{"formula": "(100)-oriented rutile-type O2Si surface", "case": "8.4 Å thick film", "measured": "O2Si (amorphous): electron affinity 0.9 eV (300 K, approximate)", "xc": "MVS", "E_vac − E_CBM [eV]": 3.16}
{"formula": "tetragonal AlMn", "sg": "P4/mmm, tetragonal", "measured": "AlMn (τ, P4/mmm): ordered moment 1.94 μB (for Mn)", "xc": "MGGAC", "DOS near E_F (about ±0.4 eV) [states/eV per atom]": 0.531, "spin polarization near the Fermi level [%]": -43.45, "largest single-site spin moment (m_max) [μB]": 2.784}
{"formula": "B2CaIr2", "case": "(010)-oriented film, thickness of about 9 Å, with substitution of the outermost Ca by Mg", "xc": "HSE12s", "work function Φ [eV]": 5.04}
{"formula": "trigonal Sc3YZn8", "sg": "P3m1, trigonal", "xc": "HSE03", "DOS near E_F (about ±0.4 eV) [states/eV per atom]": 0.614}
{"formula": "monoclinic F6Mn2Sr", "sg": "C2/m, monoclinic", "xc": "DFT (PBEsol)", "remark": "not the ground state", "formation energy per atom [eV per atom]": -2.78}
{"formula": "Sr8BiSb2AsBr4", "sg": "Pm", "xc": "vdW-DF-cx", "electron effective mass m* [m_0]": 0.21}
{"formula": "B2InP2As", "sg": "Pmm2", "xc": "DFT (r2SCAN)", "lattice constant a [Å]": 3.487, "b-axis lattice constant [Å]": 3.508, "lattice constant c [Å]": 15.99, "mass density [g cm⁻³]": 4.641, "mean distance to the closest neighbouring atom [Å]": 2.125, "B–neighbour distance averaged over the 4 closest atoms [Å]": 2.071}
{"formula": "tetragonal FeLaSi3", "sg": "I4mm, tetragonal", "case": "neutral vacant iron site (VFe), 25-atom supercell", "xc": "WC", "DOS near E_F (about ±0.4 eV) [states/eV per atom]": 0.439}
{"formula": "hexagonal Al6CaPt4", "sg": "P-6m2, hexagonal", "case": "neutral platinum-on-calcium antisite defect (PtCa), 66-atom supercell", "xc": "hybrid DFT (HSE06)", "DOS near E_F (about ±0.4 eV) [states/eV per atom]": 0.321}
{"formula": "MnCu2Zn6", "sg": "C2/m", "case": "(010) surface, 3.8 Å film", "xc": "HSE12", "remark": "not the ground state", "work function Φ [eV]": 3.97}
{"formula": "Sc3Zn4Si2", "sg": "P31m", "case": "In substituting for Si, 1 in 6", "xc": "optB88-vdW", "remark": "doubtful: it includes the strain energy of another functional's geometry", "energy of substitution [eV]": 1.03}
{"formula": "A-site-ordered perovskite Cu3Fe4LuO12", "xc": "AM05", "remark": "doubtful", "spin polarization near the Fermi level [%]": -23.04}